Relaxed structures from a DFT study of interstitial O near the interface of SiO2 on Si0.75Ge0.25(001) strained to Si

They can include metastable forms and reference structures, such as a clean host or a free molecule. Learned potentials proposed many of the starting structures, and made any amorphous part.

A periodic cell (Ge20H6O70Si113, charge -1, net moment 1 μB), relaxed in r2SCAN:
209
Lattice="10.8886 0 0 0 10.8886 0 0.5327 0.1803 30.2467" pbc="T T T"
O 2.826 8.201 0.164
O 8.311 2.727 0.445
Si 1.653 7.099 0.54
Si 4.42 4.126 0.588
Si 3.946 9.317 0.642
Si 1.241 1.222 0.657
Si 7.239 1.55 0.815
Si 7.439 7.342 0.785
Si 9.126 9.063 0.758
Si 9.44 3.824 0.907
Si 2.825 5.426 1.809
Si 2.804 0.033 1.958
Si 8.287 5.521 2.041
Si 0.089 8.17 1.955
Si 5.578 8.194 1.957
Si 5.644 2.762 2.052
Si 8.294 10.822 2.108
Si 0.075 2.6 2.156
Si 4.186 1.399 3.322
Si 1.522 4.068 3.294
Si 4.189 6.773 3.258
Si 1.454 9.538 3.33
Si 6.956 4.135 3.419
Si 9.696 6.805 3.398
Si 6.853 9.538 3.422
Si 9.623 1.279 3.501
Si 2.869 2.763 4.714
Ge 0.148 5.397 4.749
Si 2.859 8.172 4.65
Si 8.297 8.188 4.73
Si 8.306 2.748 4.77
Ge 5.508 5.446 4.756
Ge 0.117 10.816 4.832
Ge 5.497 10.91 4.781
Ge 1.508 1.395 6.146
Ge 1.528 6.832 6.127
Ge 6.933 6.837 6.148
Si 4.144 9.502 6.136
Ge 6.923 1.408 6.17
Si 4.176 4.08 6.169
Si 9.657 4.056 6.169
Si 9.605 9.486 6.2
Si 5.546 2.761 7.549
Si 8.3 5.431 7.517
Si 2.857 5.452 7.548
Si 5.535 8.199 7.527
Si 11 8.156 7.531
Si 2.838 10.879 7.528
Si 11.005 2.726 7.555
Si 8.283 10.893 7.55
Si 4.178 1.388 8.869
Si 9.628 1.379 8.92
Si 1.5 4.075 8.895
Si 6.945 4.09 8.9
Si 4.196 6.839 8.912
Si 9.643 6.798 8.879
Si 1.472 9.521 8.887
Si 6.906 9.542 8.895
Si 8.288 8.172 10.219
Si 2.875 2.749 10.269
Si 8.293 2.759 10.297
Ge 5.568 5.45 10.29
Ge 10.993 5.413 10.273
Si 2.844 8.212 10.278
Ge 5.517 10.921 10.27
Ge 10.989 10.869 10.295
Si 9.587 9.486 11.645
Ge 1.525 1.385 11.681
Ge 6.881 1.431 11.704
Si 4.21 4.082 11.693
Si 9.647 4.079 11.71
Ge 1.503 6.805 11.674
Ge 6.969 6.846 11.699
Si 4.157 9.583 11.686
Si 10.929 8.12 13.009
Si 5.552 8.256 12.999
Si 8.218 10.843 12.985
Si 11.034 2.736 13.052
Si 2.903 5.447 13.069
Si 8.328 5.45 13.102
Si 2.851 10.922 13.138
Si 5.528 2.801 13.164
Si 9.599 1.308 14.253
Si 1.409 9.45 14.317
Si 1.546 4.077 14.415
Si 4.259 6.907 14.368
Si 6.875 9.553 14.43
Si 6.967 4.156 14.507
Si 9.64 6.821 14.504
Si 4.175 1.443 14.564
Si 10.89 10.774 15.591
Si 8.37 2.675 15.704
Si 2.8 8.181 15.699
Ge 11.085 5.436 15.825
Ge 5.761 5.769 15.839
Si 8.27 8.25 15.804
Ge 5.576 10.947 15.907
Si 3.013 2.993 15.954
O 1.065 0.913 16.302
Si 10.074 3.639 16.988
Si 4.2 4.629 17.079
Si 1.809 6.605 17.129
Si 3.949 9.643 17.088
Si 9.416 9.785 17.105
Si 7.295 1.192 17.159
Si 0.799 2.022 17.457
O 2.308 2.642 17.456
Ge 6.928 7.22 17.488
O 3.021 5.63 17.652
O 8.363 10.933 17.653
H 3.013 10.57 17.783
O 5.023 4.006 18.336
H 9.649 4.01 18.348
O 1.107 7.259 18.442
O 9.998 9.009 18.428
O 6.812 2.052 18.459
Si 5.335 8.61 18.607
O 11.172 1.222 18.765
Si 6.336 3.464 19.099
O 7.563 4.532 19.103
O 9.595 6.467 19.184
Si 10.64 7.72 19.188
Si 8.009 6.086 19.36
O 5.944 9.903 19.435
O 4.746 7.583 19.748
Si 10.939 1.261 20.369
O 5.88 3.219 20.608
O 11.056 8.181 20.677
O 9.362 1.203 20.78
O 0.717 2.636 20.854
O 7.71 6.41 20.926
Si 5.664 10.465 20.941
O 4.727 0.885 20.984
O 0.747 10.807 20.964
O 3.29 3.031 21.221
Si 4.537 7.743 21.357
Si 4.758 2.433 21.463
O 1.588 4.998 21.635
O 7.088 10.854 21.564
O 3.027 7.293 21.699
O 4.872 9.288 21.735
Si 10.999 9.479 21.652
Si 1.807 3.381 21.784
Si 8.623 0.274 21.91
O 9.43 9.758 21.95
O 5.517 6.794 22.201
Si 7.023 6.256 22.4
Si 2.345 6.098 22.555
O 6.977 4.715 22.894
O 5.26 2.617 22.982
O 0.919 9.203 23.012
O 8.696 0.988 23.335
O 1.547 2.812 23.265
O 3.487 5.26 23.334
O 7.759 7.187 23.494
O 1.383 6.724 23.677
Si 6.224 3.616 23.834
H 1.867 3.255 24.058
Si 0.757 8.117 24.206
O 10.097 7.845 24.443
O 7.271 2.727 24.643
Si 8.041 1.317 24.783
O 5.309 4.383 24.916
Si 3.891 5.137 24.892
Si 8.599 7.483 24.857
O 6.941 0.155 25.153
O 4.079 6.604 25.522
O 1.474 8.62 25.544
O 2.693 4.278 25.565
O 8.063 8.757 25.691
O 8.542 6.188 25.785
O 9.21 1.396 25.856
O 5.502 8.827 25.917
Si 6.849 9.729 26.098
O 9.461 3.869 26.331
H 2.812 10.595 26.341
O 0.771 2.638 26.383
Si 4.655 7.634 26.63
Si 1.998 3.537 26.846
Si 2.217 9.335 26.801
Si 10.121 2.257 26.933
Si 9.006 5.239 27.019
O 3.382 8.326 27.337
O 3.151 2.608 27.504
O 5.322 4.133 27.632
O 6.919 10.227 27.644
O 5.561 6.79 27.684
O 10.589 0.848 27.812
O 10.218 6 27.841
O 1.627 4.683 27.922
O 5.372 1.455 28.017
O 7.703 5.219 28.009
O 1.206 9.587 28.029
Si 4.562 2.832 28.23
O 9.546 2.989 28.275
Si 6.135 5.387 28.278
Si 6.176 0.256 28.743
Si 0.565 5.542 28.776
Si 11.063 10.594 28.78
O 1.417 6.775 29.429
O 9.88 9.658 29.426
H 7.71 7.257 29.598
O 5.143 10.2 29.57
O 7.243 0.946 29.735
O 4.36 3.16 29.815
H 2.304 2.297 29.871
O 5.837 5.334 29.893
O 10.904 4.684 30.022
O 0.881 0.262 30.15

A periodic cell (Ge20H6O70Si113, charge -2), relaxed in r2SCAN:
209
Lattice="10.8886 0 0 0 10.8886 0 0.5327 0.1803 30.2467" pbc="T T T"
O 8.357 2.753 0.245
O 2.858 8.252 0.161
Si 4.467 4.167 0.584
Si 1.687 7.166 0.579
Si 3.983 9.379 0.606
Si 1.323 1.306 0.661
Si 7.293 1.591 0.733
Si 7.5 7.439 0.74
Si 9.199 9.169 0.708
Si 9.469 3.832 0.806
Si 2.853 5.457 1.802
Si 5.62 8.251 1.923
Si 2.861 0.089 1.956
Si 5.721 2.811 2.024
Si 8.345 5.571 1.952
Si 0.13 8.259 1.961
Si 0.08 2.642 2.134
Si 8.335 10.893 2.084
Si 4.231 6.817 3.23
Si 4.248 1.452 3.304
Si 1.532 4.109 3.277
Si 1.502 9.606 3.333
Si 7.024 4.191 3.38
Si 9.727 6.852 3.357
Si 6.886 9.595 3.39
Si 9.65 1.327 3.5
Si 2.893 8.209 4.634
Si 2.895 2.801 4.687
Ge 0.163 5.441 4.731
Ge 5.548 5.481 4.723
Si 8.318 8.224 4.697
Ge 5.53 0.06 4.77
Si 8.335 2.796 4.763
Ge 0.145 10.862 4.83
Ge 1.537 1.437 6.138
Si 4.201 4.117 6.141
Ge 1.55 6.868 6.109
Ge 6.956 6.875 6.129
Si 4.171 9.537 6.124
Ge 6.947 1.448 6.16
Si 9.681 4.098 6.164
Si 9.625 9.516 6.178
Si 0.133 2.757 7.548
Si 5.552 2.788 7.535
Si 2.872 5.477 7.528
Si 8.309 5.46 7.509
Si 5.55 8.223 7.517
Si 11.011 8.18 7.517
Si 2.851 10.903 7.518
Si 8.297 10.917 7.536
Si 4.185 1.411 8.862
Si 9.638 1.4 8.909
Si 1.514 4.101 8.888
Si 6.948 4.113 8.89
Si 9.652 6.821 8.872
Si 4.204 6.859 8.901
Si 1.478 9.541 8.877
Si 6.917 9.564 8.887
Si 8.288 8.185 10.215
Si 2.872 2.761 10.266
Si 8.287 2.768 10.287
Ge 10.993 5.426 10.268
Ge 5.563 5.46 10.287
Si 2.841 8.222 10.27
Ge 5.514 10.933 10.263
Ge 10.986 10.879 10.289
Si 9.581 9.496 11.648
Ge 1.515 1.393 11.678
Ge 6.874 1.436 11.704
Si 4.204 4.087 11.694
Si 9.638 4.085 11.702
Ge 1.497 6.815 11.674
Ge 6.963 6.855 11.695
Si 4.15 9.592 11.678
Si 10.915 8.121 13.013
Si 5.536 8.259 12.995
Si 8.196 10.837 12.992
Si 11.003 2.724 13.05
Si 2.884 5.441 13.07
Si 8.311 5.446 13.098
Si 2.835 10.921 13.136
Si 5.51 2.794 13.169
Si 9.564 1.301 14.27
Si 1.39 9.454 14.324
Si 1.517 4.058 14.407
Si 4.242 6.904 14.359
Si 6.851 9.544 14.443
Si 6.95 4.146 14.509
Si 9.615 6.818 14.504
Si 4.151 1.429 14.575
Si 10.854 10.76 15.606
Si 8.329 2.659 15.733
Si 2.782 8.173 15.693
Ge 11.048 5.407 15.811
Ge 5.733 5.755 15.828
Si 8.23 8.223 15.821
Ge 5.544 10.929 15.928
Si 2.958 2.962 15.962
O 1.017 0.919 16.3
Si 10.036 3.626 17.007
Si 4.162 4.604 17.048
Si 1.776 6.58 17.093
Si 3.931 9.606 17.114
Si 9.375 9.76 17.124
Si 7.247 1.179 17.208
Si 0.747 1.992 17.497
O 2.258 2.621 17.464
Ge 6.899 7.166 17.514
O 2.991 5.616 17.615
O 8.32 10.909 17.661
H 2.981 10.537 17.785
O 4.994 3.974 18.279
H 9.566 4.021 18.343
O 1.053 7.225 18.387
O 9.94 8.95 18.426
O 6.748 2.011 18.515
Si 5.303 8.554 18.648
O 11.08 1.147 18.752
O 9.551 6.391 19.144
Si 6.215 3.406 19.168
O 7.458 4.467 19.217
Si 10.592 7.65 19.168
Si 7.974 6.011 19.405
O 5.902 9.834 19.483
O 4.71 7.496 19.747
Si 10.86 1.193 20.382
O 5.591 3.167 20.606
O 11.044 8.081 20.643
O 9.284 1.09 20.791
O 0.649 2.572 20.798
O 0.677 10.717 20.934
O 4.661 0.771 21.046
O 7.75 6.386 20.965
Si 5.616 10.371 21.013
Si 4.501 7.613 21.373
Si 4.615 2.306 21.593
O 3.103 2.781 21.58
Si 10.939 9.382 21.616
O 7.034 10.766 21.63
O 1.532 4.849 21.726
O 2.999 7.136 21.688
O 4.831 9.157 21.76
O 9.356 9.602 21.856
Si 8.588 0.146 21.955
Si 1.561 3.203 22.03
O 5.522 6.668 22.171
Si 7.018 6.121 22.413
Si 2.328 5.944 22.59
O 7.011 4.554 22.793
O 5.33 2.463 23.027
O 0.844 9.097 22.98
O 3.541 5.183 23.332
O 8.797 0.764 23.388
O 1.07 2.754 23.429
O 7.698 6.983 23.595
O 1.413 6.649 23.718
Si 6.326 3.47 23.825
Si 0.705 8.017 24.181
H 10.801 2.393 24.29
O 10.046 7.717 24.424
O 7.408 2.619 24.606
Si 8.328 1.282 24.908
O 5.439 4.336 24.874
Si 4.027 5.114 24.863
Si 8.6 7.249 24.922
O 10.045 2.12 24.964
O 7.181 10.858 25.077
O 4.249 6.62 25.416
O 1.361 8.609 25.517
O 2.878 4.374 25.683
O 8.725 5.855 25.743
O 8.01 8.421 25.866
O 5.497 8.885 25.896
Si 6.941 9.643 26.078
H 2.85 10.567 26.105
O 8.7 1.276 26.518
O 0.816 2.872 26.554
Si 4.657 7.675 26.563
Si 10.124 2.219 26.671
Si 2.199 9.379 26.665
Si 2.121 3.654 26.9
O 9.404 3.647 27.203
Si 9.057 5.196 27.188
O 3.324 8.33 27.224
O 3.231 2.664 27.572
O 5.452 4.176 27.656
O 5.502 6.858 27.702
O 6.941 10.129 27.65
O 10.309 6.058 27.835
O 1.208 9.817 27.87
O 10.646 1.197 27.962
O 5.474 1.484 27.963
O 1.844 4.856 27.983
O 7.736 5.453 28.117
Si 4.679 2.861 28.214
Si 6.143 5.498 28.301
Si 6.242 0.252 28.671
Si 11.129 10.792 28.732
Si 0.66 5.594 28.763
O 9.968 9.825 29.399
O 1.36 6.852 29.531
O 5.152 10.273 29.541
H 7.741 7.386 29.558
O 7.29 0.919 29.714
O 4.511 3.157 29.819
H 2.404 2.445 29.946
O 10.938 4.578 29.87
O 5.825 5.44 29.919
O 1.035 0.332 30.106

A periodic cell (Ge20H6O70Si113), relaxed in r2SCAN:
209
Lattice="10.8886 0 0 0 10.8886 0 0.5327 0.1803 30.2467" pbc="T T T"
O 8.363 2.735 0.248
O 2.834 8.249 0.17
Si 1.305 1.305 0.606
Si 4.505 4.149 0.564
Si 1.653 7.175 0.579
Si 3.975 9.361 0.597
Si 7.303 1.575 0.732
Si 7.489 7.417 0.747
Si 9.185 9.14 0.724
Si 9.48 3.822 0.784
Si 2.865 5.452 1.782
Si 2.841 0.085 1.934
Si 5.615 8.24 1.932
Si 5.718 2.786 2.04
Si 8.346 5.554 1.954
Si 0.121 8.261 2.002
Si 0.105 2.644 2.12
Si 8.346 10.88 2.105
Si 4.225 6.81 3.22
Si 4.236 1.432 3.293
Si 1.547 4.111 3.262
Si 1.508 9.609 3.332
Si 7.026 4.178 3.371
Si 9.72 6.837 3.365
Si 6.885 9.586 3.393
Si 9.667 1.335 3.482
Si 2.898 8.204 4.649
Si 2.898 2.794 4.691
Ge 0.176 5.434 4.735
Ge 5.554 5.482 4.726
Si 8.316 8.214 4.714
Ge 5.527 0.054 4.775
Si 8.343 2.791 4.772
Ge 0.152 10.866 4.841
Ge 1.543 1.436 6.142
Si 4.211 4.112 6.132
Ge 1.553 6.862 6.11
Ge 6.957 6.867 6.136
Si 4.18 9.532 6.128
Ge 6.952 1.439 6.154
Si 9.693 4.095 6.163
Si 9.631 9.514 6.175
Si 5.564 2.787 7.541
Si 2.883 5.473 7.536
Si 8.321 5.456 7.519
Si 0.132 8.18 7.527
Si 5.555 8.22 7.532
Si 2.862 10.901 7.532
Si 8.304 10.914 7.545
Si 0.141 2.756 7.563
Si 4.199 1.412 8.864
Si 9.646 1.397 8.912
Si 1.526 4.1 8.892
Si 6.96 4.109 8.891
Si 9.661 6.822 8.876
Si 4.211 6.856 8.906
Si 1.489 9.541 8.881
Si 6.927 9.561 8.892
Si 8.298 8.184 10.229
Si 2.887 2.761 10.278
Si 8.298 2.765 10.3
Ge 11.008 5.431 10.278
Ge 5.578 5.46 10.294
Si 2.85 8.22 10.284
Ge 5.53 10.934 10.276
Ge 10.999 10.881 10.299
Ge 1.532 1.392 11.682
Ge 6.889 1.437 11.714
Si 4.22 4.091 11.697
Si 9.652 4.086 11.704
Ge 1.51 6.816 11.685
Ge 6.973 6.853 11.702
Si 9.597 9.497 11.651
Si 4.163 9.591 11.683
Si 10.928 8.127 13.026
Si 5.545 8.254 13.007
Si 8.221 10.839 13.004
Si 11.027 2.733 13.057
Si 2.904 5.447 13.081
Si 8.326 5.446 13.107
Si 2.85 10.922 13.145
Si 5.525 2.799 13.177
Si 9.597 1.308 14.272
Si 1.41 9.456 14.333
Si 1.538 4.069 14.413
Si 4.25 6.907 14.381
Si 6.869 9.539 14.439
Si 6.963 4.15 14.514
Si 9.631 6.818 14.508
Si 4.166 1.434 14.574
Si 10.875 10.76 15.619
Si 8.356 2.667 15.724
Si 2.789 8.178 15.721
Ge 11.074 5.423 15.82
Ge 5.746 5.753 15.845
Si 8.238 8.213 15.825
Ge 5.563 10.926 15.914
Si 2.984 2.976 15.967
O 1.03 0.888 16.364
Si 10.057 3.64 16.995
Si 4.178 4.61 17.077
Si 1.786 6.59 17.14
Si 3.949 9.626 17.114
Si 9.389 9.747 17.114
Si 7.276 1.166 17.17
Si 0.767 2.018 17.504
O 2.279 2.638 17.463
Ge 6.909 7.167 17.52
O 3.005 5.62 17.642
O 8.347 10.907 17.647
H 3.013 10.564 17.793
O 5.003 3.973 18.313
H 9.627 4.04 18.343
O 1.06 7.211 18.448
O 9.965 8.959 18.425
O 6.765 2 18.465
Si 5.314 8.557 18.638
O 11.117 1.265 18.821
Si 6.283 3.406 19.117
O 7.526 4.456 19.114
O 9.545 6.42 19.204
Si 10.594 7.67 19.204
Si 7.973 6.003 19.407
O 5.946 9.826 19.47
O 4.693 7.52 19.744
Si 10.829 1.241 20.426
O 5.774 3.154 20.601
O 11.002 8.134 20.685
O 9.243 1.145 20.791
O 4.631 0.81 20.91
O 0.557 2.599 20.996
O 7.669 6.272 20.975
Si 5.587 10.407 20.961
O 0.639 10.766 20.967
O 3.169 2.954 21.159
Si 4.629 2.35 21.426
Si 4.464 7.673 21.36
O 6.976 10.83 21.637
O 1.504 4.902 21.721
O 2.955 7.205 21.676
O 4.775 9.226 21.726
Si 10.9 9.436 21.655
Si 8.53 0.214 21.941
Si 1.739 3.282 21.879
O 9.318 9.683 21.914
O 5.475 6.75 22.196
Si 6.934 6.115 22.433
Si 2.272 6.035 22.58
O 6.812 4.578 22.917
O 5.107 2.493 22.952
O 0.806 9.173 23.021
O 8.674 0.895 23.379
O 1.788 2.725 23.361
O 3.459 5.269 23.355
O 7.706 6.975 23.558
O 1.304 6.7 23.677
Si 6.061 3.457 23.842
H 1.051 2.493 24.001
Si 0.662 8.08 24.206
O 10 7.822 24.477
O 7.094 2.528 24.625
Si 7.925 1.151 24.802
Si 3.828 5.107 24.909
Si 8.574 7.244 24.902
O 5.157 4.202 24.953
O 6.926 10.756 25.06
O 10.944 2.05 25.159
O 4.168 6.56 25.527
O 1.386 8.597 25.536
O 2.579 4.459 25.68
O 8.739 5.846 25.696
O 7.904 8.373 25.852
O 5.376 8.83 26.03
O 8.88 1.252 26.059
Si 6.824 9.547 26.121
H 2.923 10.491 26.212
Si 10.227 2.187 26.611
Si 4.574 7.59 26.689
Si 2.191 9.333 26.729
O 9.263 3.543 26.992
Si 2.153 3.761 27.065
Si 9.101 5.122 27.103
O 0.763 3.049 27.16
O 3.24 8.233 27.353
O 3.357 2.752 27.471
O 6.982 10.141 27.64
O 5.64 4.129 27.67
O 10.44 5.892 27.698
O 5.508 6.803 27.777
O 10.425 1.078 27.903
O 1.169 9.808 27.891
O 5.502 1.45 27.954
O 7.85 5.485 28.111
Si 4.774 2.866 28.185
O 2.088 4.972 28.182
Si 6.259 5.475 28.327
Si 6.247 0.222 28.682
Si 11.046 10.764 28.712
Si 0.718 5.585 28.771
O 9.931 9.769 29.415
O 5.158 10.226 29.523
O 1.237 6.909 29.581
H 7.743 7.394 29.558
O 7.292 0.89 29.727
O 4.544 3.157 29.786
O 10.939 4.567 29.847
H 2.438 2.415 29.891
O 5.946 5.39 29.949
O 0.939 0.387 30.069

A periodic cell (Ge20H6O70Si113), relaxed in HSE06:
209
Lattice="10.8886 0 0 0 10.8886 0 0.5327 0.1803 30.2467" pbc="T T T"
O 2.828 8.182 0.189
O 8.336 2.692 0.299
Si 1.671 7.082 0.61
Si 1.279 1.177 0.699
Si 4.391 4.159 0.672
Si 3.95 9.297 0.667
Si 7.25 1.557 0.786
Si 9.129 9.037 0.844
Si 9.438 3.781 0.856
Si 7.439 7.337 0.854
Si 2.819 5.433 1.898
Si 8.316 5.487 2.031
Si 0.104 8.157 2.007
Si 5.575 8.191 1.996
Si 2.83 10.893 2.002
Si 0.076 2.586 2.139
Si 5.67 2.764 2.054
Si 8.286 10.838 2.116
Si 4.212 1.395 3.333
Si 1.506 4.048 3.322
Si 4.199 6.779 3.308
Si 6.982 4.123 3.427
Si 9.704 6.775 3.414
Si 1.471 9.526 3.368
Si 6.854 9.545 3.436
Si 9.628 1.279 3.506
Si 2.88 2.751 4.718
Si 2.87 8.168 4.689
Si 8.303 8.179 4.724
Si 8.32 2.741 4.783
Ge 0.148 5.38 4.778
Ge 5.531 5.437 4.768
Ge 0.122 10.816 4.841
Ge 5.507 10.91 4.803
Ge 1.534 6.819 6.144
Ge 1.519 1.389 6.153
Ge 6.936 1.404 6.183
Si 9.66 4.045 6.19
Si 4.186 4.071 6.17
Ge 6.946 6.836 6.156
Si 4.154 9.502 6.157
Si 9.61 9.476 6.196
Si 8.307 5.426 7.524
Si 5.545 8.195 7.533
Si 11.004 8.152 7.532
Si 2.845 10.875 7.538
Si 11.015 2.719 7.562
Si 5.553 2.757 7.551
Si 2.871 5.441 7.552
Si 8.295 10.882 7.551
Si 4.186 1.386 8.867
Si 9.637 1.37 8.917
Si 1.511 4.067 8.893
Si 6.951 4.086 8.897
Si 4.204 6.834 8.909
Si 9.65 6.794 8.877
Si 1.477 9.514 8.884
Si 6.916 9.536 8.894
Si 8.296 8.166 10.211
Si 2.885 2.744 10.262
Si 8.301 2.752 10.285
Ge 5.576 5.446 10.284
Ge 11.004 5.41 10.264
Si 2.85 8.207 10.269
Ge 5.526 10.917 10.263
Ge 10.997 10.863 10.289
Si 9.593 9.48 11.632
Ge 1.534 1.379 11.668
Ge 6.889 1.429 11.694
Si 4.217 4.077 11.68
Si 9.653 4.074 11.693
Ge 1.512 6.801 11.666
Ge 6.977 6.843 11.689
Si 4.161 9.579 11.671
Si 11.039 2.732 13.029
Si 10.933 8.119 12.992
Si 5.555 8.253 12.98
Si 8.226 10.835 12.968
Si 5.533 2.799 13.146
Si 2.914 5.441 13.051
Si 8.336 5.444 13.082
Si 2.859 10.916 13.122
Si 9.607 1.305 14.226
Si 4.266 6.902 14.345
Si 1.414 9.448 14.296
Si 1.552 4.071 14.385
Si 6.876 9.55 14.405
Si 4.18 1.44 14.541
Si 6.973 4.152 14.482
Si 9.641 6.821 14.478
Si 10.895 10.774 15.563
Si 8.375 2.67 15.667
Si 2.805 8.173 15.668
Ge 11.091 5.434 15.784
Ge 5.77 5.766 15.815
Si 8.266 8.245 15.775
Si 3.018 2.992 15.922
Ge 5.58 10.944 15.88
O 1.065 0.904 16.285
Si 10.075 3.641 16.941
Si 7.301 1.193 17.126
Si 4.205 4.624 17.05
Si 1.816 6.595 17.09
Si 3.947 9.639 17.051
Si 9.412 9.783 17.063
Si 0.804 2.033 17.415
O 2.311 2.644 17.417
Ge 6.927 7.219 17.466
O 3.025 5.624 17.617
O 8.367 10.932 17.617
H 3.014 10.561 17.751
O 5.028 4.006 18.309
H 9.641 4.016 18.297
O 6.822 2.061 18.422
O 1.105 7.248 18.397
O 9.998 8.998 18.377
Si 5.323 8.608 18.572
O 11.184 1.263 18.742
Si 6.339 3.463 19.068
O 7.561 4.535 19.096
Si 10.642 7.715 19.135
O 9.598 6.466 19.161
Si 8.015 6.086 19.337
O 5.912 9.906 19.402
O 4.737 7.59 19.723
Si 10.953 1.278 20.335
O 5.882 3.209 20.579
O 11.065 8.19 20.62
O 9.376 1.217 20.744
O 0.731 2.636 20.861
O 7.734 6.409 20.913
Si 5.66 10.458 20.907
O 0.754 10.818 20.919
O 4.732 0.879 20.998
O 3.312 3.025 21.268
Si 4.545 7.746 21.327
Si 4.785 2.427 21.458
O 7.098 10.838 21.502
O 1.611 4.991 21.637
Si 11.005 9.486 21.582
O 3.041 7.295 21.69
O 4.886 9.283 21.719
Si 8.626 0.268 21.836
Si 1.819 3.375 21.786
O 9.44 9.763 21.897
O 5.529 6.796 22.168
Si 7.034 6.271 22.369
Si 2.358 6.104 22.539
O 6.999 4.745 22.907
O 5.33 2.611 22.97
O 0.912 9.209 22.951
O 8.673 0.975 23.272
O 1.536 2.83 23.274
O 3.503 5.287 23.337
O 7.75 7.21 23.48
O 1.381 6.734 23.651
Si 6.262 3.626 23.824
H 1.948 3.253 24.031
Si 0.752 8.134 24.141
O 10.095 7.865 24.415
O 7.35 2.764 24.633
Si 8.061 1.324 24.712
Si 8.586 7.573 24.812
O 5.319 4.358 24.915
Si 3.912 5.131 24.881
O 6.942 0.225 25.166
O 2.704 4.247 25.526
O 1.453 8.67 25.475
O 4.088 6.581 25.552
O 8.065 8.857 25.636
O 9.332 1.365 25.715
O 8.512 6.33 25.83
O 5.508 8.829 25.899
Si 6.821 9.778 26.081
H 2.752 10.666 26.288
O 0.792 2.578 26.372
O 9.265 4.077 26.543
Si 4.623 7.667 26.621
Si 2.182 9.385 26.725
Si 1.986 3.578 26.816
Si 10.26 1.965 26.879
Si 8.898 5.556 27.169
O 3.345 8.394 27.271
O 3.112 2.716 27.576
O 6.857 10.277 27.623
O 9.437 3.17 27.661
O 5.337 4.178 27.707
O 5.461 6.858 27.749
O 1.476 4.777 27.752
O 1.145 9.626 27.937
O 10.485 0.845 27.999
O 10.16 6.193 27.962
O 5.299 1.492 28.081
O 7.631 5.436 28.146
Si 4.537 2.893 28.3
Si 6.041 5.484 28.376
Si 6.124 0.274 28.76
Si 0.536 5.579 28.783
Si 11.072 10.513 28.87
O 1.441 6.709 29.505
O 9.905 9.582 29.488
O 5.125 10.194 29.587
O 7.225 0.947 29.719
H 7.708 7.322 29.659
H 2.341 2.211 29.882
O 4.314 3.229 29.869
O 10.855 4.555 29.877
O 5.753 5.413 29.974
O 0.94 0.196 30.174
